PBE0-D3(BJ)//ωB97X-D3(BJ) gives the gas-phase dissociative ionization e⁻ + Si(OMe)3(OiPr) → Si(OMe)3⁺ + OiPr + 2 e⁻ (remark: not checked against measurements) a thermochemical threshold energy at 0 K of 11.29 eV.

CCSD(T)//ωB97X-D3(BJ) predicts that ion-pair production in the gas phase (e + CoOCl2 → CoCl2⁺ + O⁻ + e) (remark: not checked against measurements; some of this molecule's thresholds have a large triples correction) has a thermochemical threshold energy at 0 K of 11.22 eV.

r2SCAN-D4//ωB97X-D3(BJ) gives the gas-phase dissociative ionization e⁻ + Ge(OH)(acac) → Ge(OH) + acac⁺ (rearranged) + 2 e⁻ (acac: acetylacetonato) (remark: not checked against measurements) a thermochemical threshold energy at 0 K of 12.47 eV.

CCSD(T)//ωB97X-D3(BJ) gives the gas-phase DEA reaction CH2ClI + e⁻ → CHClI⁻ + H (remark: not checked against measurements) a thermochemical threshold energy at 0 K of 2.38 eV.